InSc2YO [P4/mmm, no. 123], (101) face, outermost layer a half-occupied layer of YSc, subsurface ScInO by r²SCAN → outer atoms move out from slab middle (Y) 0.08 Å, outer atoms move out from slab middle (Sc) -0.17 Å
ZnRhRuTa [F-43m, no. 216], (110) face, outermost layer ZnRhRuTa, subsurface ZnRhRuTa by r²SCAN → outer atoms move out from slab middle (Ta) -0.11 Å, outer atoms move out from slab middle (Ru) -0.08 Å, outer atoms move out from slab middle (Rh) -0.08 Å, outer atoms move out from slab middle (Zn) 0.24 Å
Al3PdCa2 [P63/mmc, no. 194], (10-11) face, outermost layer a half-occupied layer of Pd, subsurface Al by r²SCAN → outer atoms move out from slab middle (Pd) -0.50 Å
Ba3CO3Cl4 [Pnma, no. 62], (010) face, outermost layer Cl, subsurface Ba and O by r²SCAN → outer atoms move out from slab middle (Cl) 0.26 Å
MnLaSbO [P4/nmm, no. 129], (101) face, outermost layer La, subsurface MnO by r²SCAN → outer atoms move out from slab middle (La) -0.31 Å
BaSbSe2F [P-1], (012) surface, ending in SbSe (out of SbSe2) over Se (out of SbSe2) and Ba by r2SCAN+rVV10 → outer atoms move out from slab middle (Sb) -0.07 Å, outer atoms move out from slab middle (Se) -0.04 Å
ErBa2Cl7 [P21/c, no. 14], (001) face, outermost layer Cl, subsurface Ba, Cl and Cl by r2SCAN+rVV10 → outer atoms move out from slab middle (Cl) -0.06 Å
Sr2NbN3 [C2/c], (010) surface, ending in 2 Sr over 2 N by r²SCAN → outer atoms move out from slab middle (Sr) -0.15 Å